Computed values

rev-vdW-DF2 run on HCOOH adsorbed on Ir(111) precovered with 7.8 Cl per nm², 1.03 nm² cell (remark: the search may have missed a lower arrangement of the layer) finished: net Bader charge of the adsorbate = -0.02 e, work-function difference between the surface with and without the adsorbate = 0.11 eV, highest-frequency harmonic mode of the adsorbate = 3377 cm-1
rev-vdW-DF2 run on HCHO adsorbed on Rh(111) precovered with 3.0 PF3 per nm², 1.01 nm² cell finished: net Bader charge of the adsorbate = -0.41 e, work-function difference between the surface with and without the adsorbate = -0.15 eV, highest-frequency harmonic mode of the adsorbate = 2978 cm-1